{"compound": "Ir", "space_group": "Fm3̄m", "system": "pure shear stress on the (110) plane in the [11̄0] direction", "method": "DFT (r2SCAN)", "initial shear modulus [GPa]": 192}
{"compound": "WSi2", "space_group": "I4/mmm", "system": "C11b structure, in shear on (011) along [100], other stresses relaxed", "method": "DFT (r2SCAN)", "initial shear modulus [GPa]": 220}
{"compound": "Rh", "space_group": "Fm-3m", "system": "in shear on (111) along [1-10], other stresses relaxed", "method": "DFT (r2SCAN)", "initial shear modulus [GPa]": 144}
{"compound": "NiSi", "space_group": "Pnma", "system": "MnP-type structure, axes b < a < c, in shear on (010) along [001], other stresses relaxed", "method": "DFT (r2SCAN)", "initial shear modulus [GPa]": 121}
{"compound": "Si3N4", "space_group": "P63/m", "system": "β-Si3N4-type structure, in shear on (01-10) along [2-1-10], other stresses relaxed", "method": "DFT (r2SCAN)", "initial shear modulus [GPa]": 121}
{"compound": "Au", "space_group": "Fm3̄m", "system": "pure shear stress on the (001) plane in the [110] direction", "method": "DFT (r2SCAN)", "initial shear modulus [GPa]": 23.9}
{"compound": "BN", "space_group": "F4̄3m", "system": "pure shear stress on the (111) plane in the [112̄] direction", "method": "DFT (r2SCAN)", "initial shear modulus [GPa]": 361}
{"compound": "GaAs", "space_group": "F-43m", "system": "in shear on (001) along [100], other stresses relaxed", "method": "DFT (r2SCAN)", "initial shear modulus [GPa]": 59}
{"compound": "Ta", "space_group": "Im3̄m", "system": "pure shear stress on the (123) plane in the [111̄] direction", "method": "DFT (r2SCAN)", "initial shear modulus [GPa]": 57}
{"compound": "MgO", "space_group": "Fm-3m", "system": "in shear on (001) along [100], other stresses relaxed", "method": "DFT (r2SCAN)", "initial shear modulus [GPa]": 159}
{"compound": "InP", "space_group": "F4̄3m", "system": "pure shear stress on the (110) plane in the [001] direction", "method": "DFT (r2SCAN)", "initial shear modulus [GPa]": 46}
{"compound": "NbN", "space_group": "Fm3̄m", "system": "pure shear stress on the (111) plane in the [112̄] direction", "method": "DFT (r2SCAN)", "remark": "in r2SCAN the structure is unstable, or nearly so, even before it's strained", "initial shear modulus [GPa]": 133}